Simulation summary

With r2SCAN+rVV10, we obtain for the hexagonal Mg(0001)/tetragonal W2B(101) interface a work of interfacial separation of 2.88 J m-2, a shortest distance across the interface of 2.36 Å and a CPD of -0.584 eV.
Calculations on the chalcopyrite-type CuPN2(110)/monoclinic BiScO3(010) interface with r2SCAN+rVV10 yield a work of interfacial separation of 2.14 J m-2 and a shortest distance across the interface of 1.57 Å.
With r2SCAN+rVV10, we obtain for the hexagonal Mg(0001)/α-Pt2Si(112) interface, fit 4 a work of interfacial separation of 2.79 J m-2, a shortest distance across the interface of 2.63 Å and a CPD of -1.49 eV.
Calculations on the hexagonal AuSn(10-10)/tetragonal Sr2TiO4(110) interface with r2SCAN+rVV10 (remark: this method failed a lab check: work of separation) yield a work of interfacial separation of 0.568 J m-2.
With r2SCAN+rVV10, we obtain for Pm-3m KHgF3(100) on P42/mnm GeO2(100) a work of interfacial separation of 1.08 J m-2, a shortest distance across the interface of 1.77 Å and an interface dipole barrier of -0.955 eV.
With r2SCAN+rVV10, we obtain for the rock-salt PaN(111)/rhombohedral NaRhO2(0001) interface (remark: this method failed a lab check: work of separation) a work of interfacial separation of 0.802 J m-2.
With r2SCAN+rVV10, we obtain for the rhombohedral Bi3Se4(0001)/hexagonal C(0001) interface a work of interfacial separation of 0.289 J m-2, a shortest distance across the interface of 3.70 Å and a CPD of 0.307 eV.
Calculations on the cubic YN(100)/cubic RuGe(100) interface with r2SCAN+rVV10 yield a work of interfacial separation of 2.20 J m-2, a shortest distance across the interface of 2.13 Å and an interface dipole barrier of -1.64 eV.
Calculations on Rh(111) on La2O3(0001) (A-type sesquioxide structure) with r2SCAN+rVV10 (remark: this method failed a lab check: a work of adhesion's change between two substrates) yield a work of separation (WoS) of 1.36 J m-2, a work of adhesion (limited to the metal's work of cohesion) of 1.36 J m-2 and an equilibrium contact angle of 119 degrees.
With r2SCAN+rVV10, we obtain for the cubic SrZrO3(100)/cubic CsF(100) interface a work of interfacial separation of 1.60 J m-2, a shortest distance across the interface of 2.20 Å and an interface dipole barrier of 1.52 eV.
With r2SCAN+rVV10, we obtain for Fm-3m Al(111) on I4/mcm TlInTe2(110), fit 2 (remark: this method failed a lab check: work of separation) a work of interfacial separation of 0.376 J m-2.
Calculations on the cubic Ir(100)/L12 HfIr3(100) interface, fit 2 with r2SCAN+rVV10 yield a work of interfacial separation of 7.34 J m-2, a shortest distance across the interface of 2.78 Å and a CPD of 0.807 eV.
With r2SCAN+rVV10, we obtain for the monoclinic LuNbO4(110)/orthorhombic Ge2ON2(100) interface a work of interfacial separation of 2.10 J m-2, a shortest distance across the interface of 1.82 Å and an interface dipole barrier of -4.46 eV.
Calculations on the hexagonal Mg(0001)/B2 YAg(111) interface with r2SCAN+rVV10 yield a work of interfacial separation of 1.67 J m-2, a shortest distance across the interface of 2.62 Å and a CPD of 0.449 eV.
With r2SCAN+rVV10, we obtain for the tetragonal V3B2(110)/bcc W(111) interface a work of interfacial separation of 5.09 J m-2, a shortest distance across the interface of 1.93 Å and a CPD of 1.03 eV.
With r2SCAN+rVV10, we obtain for the cubic SrZrO3(110)/antifluorite Li2O(111) interface a work of interfacial separation of 0.845 J m-2, a shortest distance across the interface of 1.82 Å and an interface dipole barrier of 1.42 eV.
Calculations on the γ-AgI(110)/cubic GaN(110) interface with r2SCAN+rVV10 yield a work of interfacial separation of 0.681 J m-2, a shortest distance across the interface of 2.20 Å and an interface dipole barrier of -0.0368 eV.
With r2SCAN+rVV10, we obtain for the fcc Al(110)/rhombohedral RbTbS2(10-14) interface, fit 2 (remark: this method failed a lab check: work of separation) a work of interfacial separation of 0.503 J m-2.
Calculations on the rhombohedral Bi4Se3(0001)/ilmenite-type CaSnO3(0001) interface with r2SCAN+rVV10 (remark: this method failed a lab check: work of separation) yield a work of interfacial separation of 0.352 J m-2.
Calculations on Pm-3m CsAu(110) on Fm-3m Mg2Sn(110), fit 2 with r2SCAN+rVV10 yield a work of interfacial separation of 0.744 J m-2, a shortest distance across the interface of 2.68 Å and an interface dipole barrier of -2.00 eV.
With r2SCAN+rVV10, we obtain for the tetragonal SnO2(100)/α-Mg3Sb2(10-11) interface a work of interfacial separation of 1.30 J m-2, a shortest distance across the interface of 1.91 Å and an interface dipole barrier of 1.65 eV.
With r2SCAN+rVV10, we obtain for the fcc Rh(100)/fcc Cu(100) interface a work of interfacial separation of 3.95 J m-2, a shortest distance across the interface of 2.38 Å and a CPD of 0.621 eV.
With r2SCAN+rVV10, we obtain for the hexagonal TaB2(10-11)/β-WP2(010) interface a work of interfacial separation of 1.59 J m-2, a shortest distance across the interface of 1.93 Å and a CPD of -0.481 eV.
With r2SCAN+rVV10, we obtain for the tetragonal TaTe4(100)/hexagonal TaSi2(10-10) interface a work of interfacial separation of 1.44 J m-2, a shortest distance across the interface of 2.53 Å and a CPD of 1.03 eV.
Calculations on the fluorite-type PrH2(111)/chalcopyrite CaGeN2(101) interface, fit 2 with r2SCAN+rVV10 (remark: this method failed a lab check: work of separation) yield a work of interfacial separation of 1.62 J m-2.
Calculations on the hexagonal Sm(0001)/orthorhombic Ag3Sn(001) interface with r2SCAN+rVV10 yield a work of interfacial separation of 2.46 J m-2, a shortest distance across the interface of 3.05 Å and a CPD of -0.969 eV.
Calculations on the tetragonal Si3Ge(112) [diamond structure (110)]/rhombohedral KLaTe2(11-20) interface, fit 2 with r2SCAN+rVV10 yield a work of interfacial separation of 0.866 J m-2, a shortest distance across the interface of 2.57 Å and an interface dipole barrier of 1.24 eV.
With r2SCAN+rVV10, we obtain for the orthorhombic Hf3AlN(010)/hexagonal BaAgSb(10-10) interface (remark: this method failed a lab check: work of separation) a work of interfacial separation of 1.99 J m-2.
Calculations on P6322 BaAl2O4(0001) on P-3m1 TiS2(0001) with r2SCAN+rVV10 yield a work of interfacial separation of 0.415 J m-2, a shortest distance across the interface of 2.70 Å and an interface dipole barrier of 0.156 eV.
Calculations on the rhombohedral Zr3O(0001)/cubic LaRu2(111) interface with r2SCAN+rVV10 yield a work of interfacial separation of 2.96 J m-2, a shortest distance across the interface of 2.50 Å and a CPD of 1.65 eV.
With r2SCAN+rVV10, we obtain for Im-3m Fe(110) on Fm-3m Mg2Sn(111) (remark: this method failed a lab check: work of separation) a work of interfacial separation of 2.02 J m-2.
Calculations on the orthorhombic SnS(100)/cubic CsH(111) interface with r2SCAN+rVV10 yield a work of interfacial separation of 0.201 J m-2, a shortest distance across the interface of 3.70 Å and an interface dipole barrier of 1.36 eV.